ScAl (space group Pm-3m, cubic), point defect Bi_Sc | RPBE on r2SCAN geometries (remark: not checked against measurements; may not be converged with the cell's size) | solution energy (against bulk Bi and bulk Sc): 2.19 eV
WC (space group P-6m2), interstitial Os | DFT-r2SCAN (remark: not checked against measurements) | solution energy (against bulk Os): 12.01 eV
Mo3Si (trimolybdenum silicide) (space group Pm-3n, cubic), point defect Re_Mo, chemical potentials bounded by the elemental phases or spontaneous vacancy formation, competing compounds not considered | DFT-r2SCAN (remark: not checked against measurements) | solution energy (Mo-rich, Re from bulk Re): 0.42 eV | solution energy (Si-rich, Re from bulk Re): -0.02 eV
CuAl2 (space group I4/mcm), Nb on Cu's site | optB86b-vdW on r2SCAN geometries (remark: not checked against measurements) | solution energy (against bulk Nb and bulk Cu): 1.67 eV
W2C (tungsten semicarbide) (space group P-31m, trigonal), V_W–O complex, O coordination: 3 W + 1 C, incl. E_f of the W vacancy, μ_O from O2(g), μ_W from elemental W | r2SCAN+rVV10 on rescaled r2SCAN geometries (remark: not checked against measurements) | solution energy (without zero-point energy): -0.43 eV | solution energy (with zero-point energy from r2SCAN): -0.38 eV
Ni3Si (trinickel silicide) (space group Pm-3m, cubic), point defect Mn_Ni, chemical potentials bounded by the elemental phases or spontaneous vacancy formation, competing compounds not considered | PBEsol on r2SCAN geometries (remark: not checked against measurements) | solution energy (Ni-rich, Mn from bulk Mn): 0.57 eV | solution energy (Si-rich, Mn from bulk Mn): -0.14 eV
Ni_i in amorphous GeSe, charge +1, Fermi level at the gap centre, ⟨lowest-energy site⟩ averaged over the simulation cells | r2SCAN+rVV10 on r2SCAN geometries (remark: not checked against measurements; a learned potential made the glass; charge or spin leaves the guest in some cells) | solution energy (against bulk Ni): -0.24 eV | solution energy (against a free Ni atom): -5.08 eV
MoC (molybdenum monocarbide) (space group P-6m2, hexagonal), point defect Ni_Mo | optB86b-vdW on r2SCAN geometries (remark: not checked against measurements) | solution energy (against bulk Ni and bulk Mo): 3.02 eV
RuTi (space group Pm-3m, cubic), point defect Au_Ru, chemical potentials bounded by the elemental phases or spontaneous vacancy formation, competing compounds not considered | PBEsol on r2SCAN geometries (remark: not checked against measurements) | solution energy (Ru-rich, Au from bulk Au): 1.44 eV | solution energy (Ti-rich, Au from bulk Au): -0.07 eV
IrAl (space group Pm-3m, cubic), point defect He_i, lowest-energy site, He coordinated by 1 Al, relative to He gas | RPBE on rescaled r2SCAN geometries (remark: not checked against measurements; the real crystal is probably full of vacancies, unlike this ideal one) | solution energy (without zero-point energy): 5.74 eV | solution energy (with zero-point energy from r2SCAN): 5.88 eV
an extra La atom in amorphous Ta50Si20N30, relaxed from the largest voids, mean over sites | DFT-r2SCAN (remark: not checked against measurements; a learned potential made the glass; an estimate, as the glass settled further at some sites) | solution energy (against bulk La): 0.88 eV
TaN (space group P-6m2), interstitial Na | RPBE on r2SCAN geometries (remark: not checked against measurements; a structure wasn't relaxed in its final electronic state) | solution energy (against bulk Na): 11.07 eV
RuSi (ruthenium monosilicide) (space group Pm-3m, cubic), point defect Nb_Si | optB86b-vdW on r2SCAN geometries (remark: not checked against measurements; may not be converged with the cell's size) | solution energy (against bulk Nb and bulk Si): 1.03 eV
Hf (hafnium) (space group P63/mmc, hexagonal), point defect Rh_i | optB86b-vdW on r2SCAN geometries (remark: not checked against measurements) | solution energy (against bulk Rh): 1.19 eV
Y_i in amorphous Zr41Si11N48, optimized from starting points in the largest free-volume pockets, avg. over sites | DFT-r2SCAN (remark: not checked against measurements; a learned potential made the glass; an estimate, as the glass settled further at some sites) | solution energy (against bulk Y): -0.99 eV
GeSe2 (amorphous), one triplet O2 molecule, guest in the most stable position of one cell, its centre 3.42 Å from the nearest atom of the empty glass, nearest guest–host pair O–Se at 3.30 Å | r2SCAN+rVV10 (remark: not checked against measurements; a learned potential made the glass; the search can miss sites where the gas takes an electron or reacts) | solution energy (from the free gas, negative if bound): -0.26 eV | zero-point correction to the solution energy: 0.02 eV